Cu2MnSiS4 (I-42m), neutral Cu antisite on the Si site, 32-atom supercell by DFT-HSE06 → calculated largest energy gap near the Fermi level 1.466 eV, calculated occupied-unoccupied gap 0.000 eV, net μ_spin per cell 17 μ_B, largest single-site spin moment (m_max) 4.433 μ_B